DFT results

a Ge dangling bond (backed by two Si and one Ge) with N in place of the Ge near the interface of SiO2 on relaxed Si0.25Ge0.75(001), 1.4 Å into the Si0.25Ge0.75 from interface 1 by r2SCAN (remark: one site in one model; one charge is only metastable; the same calculation in HSE06 missed its lab check) → Fermi level position above the Si0.25Ge0.75 VBM where the stable charge state changes between +1 and 0 -1.63 eV, Fermi level position above the Si0.25Ge0.75 VBM where the stable charge state changes between 0 and -1 0.71 eV, Fermi level position above the Si0.25Ge0.75 VBM where the stable charge state changes between 0 and -2 0.71 eV, Fermi level position above the Si0.25Ge0.75 VBM where the stable charge state changes between -1 and -2 0.71 eV
amorphous InGaZnO_x (In/Ga/Zn molar ratio 3/2/1), O atom (bonded to 2 In, 1 Ga and 1 Zn; 2.80 Å from the defect) at an O vacancy (charge 0; the missing O was bonded to 1 In, 1 Ga and 1 Zn; nearest metals Zn at 1.5 Å, Ga at 1.7 Å, In at 2.5 Å, In at 3.1 Å and Ga at 3.4 Å) by LAK on r2SCAN geometries (remark: such values missed their lab check; a learned potential made the glass) → oxygen-17 quadrupolar coupling C_Q 1.25 MHz
bulk CdTe (F-43m) in which 6.25% of the tellurium sites are occupied by iodine (impurity density 9.0×10²⁰ cm⁻³), non-SOC calculation, ordered array of charge-neutral dopants, undoped r2SCAN+rVV10 cell parameters by LAK on r2SCAN geometries (remark: not checked against measurements; the sampled k-points may miss some valleys) → electron Fermi energy (E_F − E_c) with the donors replaced by host atoms and their electrons compensated by jellium 1.094 eV
zinc-blende gallium phosphide, defect pair of an O-on-P substitution and an O-on-P substitution, charge -2, C1 symmetry, local vibrational mode: the 4th highest of 5 by r2SCAN (remark: the cell may be too small; may lie within the host's longitudinal optical band) → angle of the motion from a ⟨111⟩ direction for the defect's O with the shorter distance to its nearest Ga 15 deg
cobalt incorporated on the aluminum sublattice at the Σ5 (210) symmetric tilt grain boundary about [001] in CsCl-type NiAl, solute concentration per unit boundary area: 1.36 nm⁻² by r2SCAN (remark: the functionals differ on the solute's moment) → Co impurity moment 1.77 μ_B
α-cristobalite SiO2(101) with 4.9 single silanols per nm², band of the C-H stretch of CH bonded to two C and Ru (mixed with the antisymmetric C-H stretch of CH3 bonded to C; one mode per cell) at the reacting site after the step O-H* + Ru(EtCp)(dmpd) → O-Ru(dmpd)* + EtCpH (dmpd = 2,4-dimethylpentadienyl), 1.6 nm² cell by PBEsol (remark: not checked against measurements; the product may have lower forms) → absolute IR intensity A per cell (E-field perpendicular to the surface) 1.5 km/mol
third intermediate in the aqueous oxidation of the Ga-As bond of Ga(OH)2(H2O)-AsH2 (a cluster model of GaAs) by HO2⁻, 3 further explicit waters, etchant at 1 mol/L, multistep oxidation; at this point: with the bond whole and a new group other than water on the metal after the oxidant has split by B3LYP-D4/C-PCM → Ga-As bond distance (bond to the leaving group) 2.526 Å
MgF2 (110) surface, ligand transfer F* + B(CH3)3 → CH3* + BF(CH3)2, which hands CH3 to a top Mg atom (originally bonded to 5 F), 1.58 nm² slab cell by ωB97M-V//r2SCAN+rVV10 (remark: r2SCAN+rVV10 missed its lab check on barriers; a lower path may exist; the product has a lower form) → largest cumulative energy rise from any state to a later one on the reaction and desorption pathway 3.12 eV
an O vacancy near the interface of amorphous Y2O3 on amorphous SiO2, 3.7 Å into the amorphous Y2O3 from interface 1, at a site bonded to 3 Y by r2SCAN (remark: one site in one model; shallow levels aren't counted; a lower structure may be missing) → stable charge state at the a-Y2O3 VBM 2 e, stable charge q with the Fermi energy at the amorphous Y2O3 conduction-band edge 0.00 e
SiCl3CH3 adsorbed on Ni/Si-terminated NiSi(010) (axes b < a < c) by detailed balance with unit sticking on rev-vdW-DF2 (remark: this method missed its lab check on binding energies) → log10 of the thermal desorption rate constant k_des in s⁻¹ at 200 °C 12.1, log10 of the thermal desorption rate constant k_des in s⁻¹ at 300 °C 12.7, log10 of the thermal desorption rate constant k_des in s⁻¹ at 400 °C 13.1
bixbyite indium oxide (Ia-3), vanadium-on-In substitution, charge +1, spin 1/2, on the In site with 6 O at a mean 2.19 Å, about C2 symmetry, nucleus: In with 6 O at 2.15 to 2.35 Å, 3.37 Å from the atom with the most spin, mean of 2 alike by PBEsol on HSE06 geometries (remark: the isotropic part lacks core polarization) → isotropic part of the ¹¹⁵In hyperfine interaction 78.4 MHz, anisotropic ¹¹⁵In hyperfine interaction constant b (A∥ = a + 2b) 0.62 MHz
amorphous In-Ga-Zn oxide (In:Ga:Zn = 1:4:1), Ga atom (bonded to 4 O; 2.88 Å from the defect) at an O vacancy (charge +2; the missing O was bonded to 2 Ga and 1 Zn; nearest metals Ga at 2.2 Å, Zn at 2.5 Å, Ga at 2.9 Å, Ga at 3.0 Å and Ga at 3.2 Å) by r2SCAN (remark: such values missed their lab check; a learned potential made the glass; includes a lasting rearrangement of the glass) → C_Q (e²qQ/h) of ⁷¹Ga -27.5 MHz, η (EFG) 0.50